Simulation summary

CH3-terminated a-SiO2 (a proxy for SiOCH, with Si-CH3 and OH coverages of 2.8 and 1.4 nm⁻², respectively) holding the species formed in O-H* + MoCl5 → O-MoCl4* + HCl, H2 adsorbed, 1.45 nm² cell; HSE06-D3(BJ)//r2SCAN+rVV10 (remark: not checked against measurements; one patch of a glass that a learned potential made; the reference surface relaxed to a lower form; the slab may have a lower form); molecular adsorption energy (negative if bound): -0.05 eV
amorphous Si3N4 surface with 4.3 NH2 nm⁻² and 4.3 NH nm⁻², Mo(C6H6)2 adsorbed, 1.16 nm² cell; HSE06-D3(BJ)//r2SCAN+rVV10 (remark: not checked against measurements; a structure isn't fully relaxed; one patch of a glass that a learned potential made; the slab has a lower form); molecular adsorption energy (negative if bound): -0.93 eV
clean (100)-oriented TiN surface, 1,3-diisopropylimidazol-2-ylidene adsorbed, 1.16 nm² cell; optB88-vdW//r2SCAN+rVV10 (remark: not checked against measurements; crowded by its periodic images); molecular adsorption energy (negative if bound): -1.80 eV
clean W(110) surface, trimethylaluminium adsorbed on a full inhibitor layer of acetic acid (bound by AcOH → C2H3O2* + ½ H2; 7.4 per nm²), 1.48 nm² cell; r2SCAN+rVV10 (remark: not checked against measurements); molecular adsorption energy (negative if bound): -1.30 eV